Computed values

Calculations on an O vacancy with 2 Y substituting for 2 adjacent Hf near the monoclinic HfO2(001)/amorphous SiO2 interface (0.7 Å into the monoclinic HfO2 from interface 1) with TASK (remark: one site in one model; shallow levels aren't counted) yield a stable charge with the Fermi level at the VBM of monoclinic HfO2 of 0.00 e and a stable charge with the Fermi level at the CBM of monoclinic HfO2 of -2 e.